First-principles data

Within r²SCAN, orthorhombic PaRbF<sub>6</sub> (Cmme, orthorhombic) is found to have a density of 4.97 g/cm³, an energy above competing phases of -37 meV/atom and a cohesive energy of 5.45 eV/atom.

orthorhombic AuNaS (Fddd, orthorhombic) was studied in PBE, where its density equals 5.92 g/cm³, its energy above competing phases equals 5 meV/atom and its cohesive energy equals 3.08 eV/atom.

trigonal RuC<sub>2</sub>N<sub>2</sub> (P-31m, trigonal) was studied in r²SCAN, where its density equals 3.91 g/cm³, its energy above competing phases equals 448 meV/atom and its cohesive energy equals 5.78 eV/atom.

Within r²SCAN, rhombohedral HgLiO (R-3m, rhombohedral) is found to have a density of 8.29 g/cm³, an energy above competing phases of 70 meV/atom and a cohesive energy of 2.78 eV/atom.